{"compound": "a-SiO2 with 4.1 surface OH sites per nm²", "system": "band of the torsion of OH bonded to Si (mixed with the symmetric N-C stretch of CH3 bonded to N; the higher in wavenumber of 2 such; one mode per cell) at the reacting site after the step O-H* + SiMe2(NMe2)2 → O-SiMe(NMe2)2* + CH4, 1.5 nm² supercell", "method": "r2SCAN+rVV10", "remark": "not checked against measurements; one small patch, and a learned potential made the glass; the product may have lower forms", "IR band intensity per simulation cell (electric field along the surface normal) [km/mol]": 8.0}
{"compound": "amorphous Si3N4 with 4.3 F and 4.3 NH per nm²", "system": "band of the N-H stretch of weakly hydrogen-bonded NH bonded to two Si (one mode per cell), 1.2 nm² cell", "method": "rev-vdW-DF2", "remark": "not checked against measurements; one small patch, and a learned potential made the glass", "IR band intensity per simulation cell (electric field along the surface normal) [km/mol]": 15}
{"compound": "H-saturated Si(100)-2×1 (two H per dimer, one on each Si)", "system": "band of the rock of CH3 bonded to N (the highest in wavenumber of 3 such; 2 modes per cell) at the reacting site after the step Si-H* + HfCp(NMe2)3 → Si-Hf(C5H5)(NMe2)2* + HNMe2, 1.2 nm² supercell", "method": "rev-vdW-DF2", "remark": "not checked against measurements; the product may have lower forms", "IR band intensity per simulation cell (electric field along the surface normal) [km/mol]": 4.0}
{"compound": "Ge(100)-(2×1), with one OH and one H on each dimer, and every OH on the same side of the row", "system": "band of the Ge-O stretch of O bonded to Ge and Si (mixed with the Si-O stretch of O bonded to Ge and Si; one mode per cell) at the reacting site after the step O-H* + SiMe3(NMe2) → O-SiMe3* + HNMe2, 1.3 nm² cell", "method": "rev-vdW-DF2", "remark": "not checked against measurements; the product may have lower forms", "IR band intensity per simulation cell (electric field along the surface normal) [km/mol]": 2.2}
{"compound": "hydroxylated monoclinic HfO2(-111), with 2.3 terminal OH and 2.3 bridging OH per nm²", "system": "band of the torsion of OH bonded to Hf (mixed with the Hf-O stretch of OH bonded to Hf; one mode per cell) at the reacting site before the step OH* + aniline → NHPh* + H2O, 1.3 nm² cell", "method": "r2SCAN+rVV10", "remark": "not checked against measurements", "IR band intensity per simulation cell (electric field along the surface normal) [km/mol]": 61}
{"compound": "hydroxylated α-Al2O3(0001) slab bearing 15.3 bridging OH per square nanometer of surface", "system": "band of the bend of OH bonded to two Al (the 2nd highest in wavenumber of 3 such; 2 modes per cell) at the reacting site before the step O-H* + MoCl5 → O-MoCl4* + HCl, 1.4 nm² supercell", "method": "r2SCAN+rVV10", "remark": "not checked against measurements; less sure, as it couples to atoms that were held", "IR band intensity per simulation cell (electric field along the surface normal) [km/mol]": 1.2}